Simulation summary

LiNaSe2Zn (space group C2/m), (010) surface, 8.1 Å thick film
functional: hybrid DFT (HSE06)
mean nearest-neighbour distance: 2.489 Å
separation of the film's two opposite outermost atomic planes: 6.676 Å
minimum atomic pair distance r_min: 2.347 Å

AuSn (space group Pm-3m), (110) surface, 9.9 Å thick film
functional: PBEsol+D3(BJ)
theoretical energy gap: 0.00 eV
observed: bulk AuSn (B8_1, P63/mmc): band gap 0 eV (a metal, no gap)

AlCo2Fe2 (space group R-3m), (0001) surface, 8.3 Å thick film
functional: DFT (r2SCAN)
remark: doubtful: it includes the strain energy of another functional's geometry
surface energy σ: 2.70 J/m^2

FeIr3 (space group P4/mmm), Bi substituting for Ir (site 2 of 2), 1 in 24
functional: DFT-PBEsol
density of states N(E) averaged over approximately E_F ± 0.4 eV: 1.087 states/eV per atom
spin polarization near the Fermi level: 2.15 %
largest local magnetic moment (spin contribution): 2.473 μB

Hf4MoPd (space group P4/mmm)
functional: HISS
density of states N(E) averaged over approximately E_F ± 0.4 eV: 0.969 states/eV per atom

AgAu2Mg2 (space group P4/mbm), (100) surface, 11.2 Å thick film
functional: HISS
remark: doubtful: it includes the strain energy of another functional's geometry
surface energy σ: 1.14 J/m^2

IrSbP (space group P21/c), (010) surface, 9.3 Å film
functional: TPSS
remark: doubtful: it includes the strain energy of another functional's geometry
surface energy σ: 1.33 J/m^2

SeTaTe3Zr (space group P3m1), neutral V_Te center (site 2 of 3), calculated in a cell of 24 atoms
functional: rVV10
density of states N(E) averaged over approximately E_F ± 0.4 eV: 0.633 states/eV per atom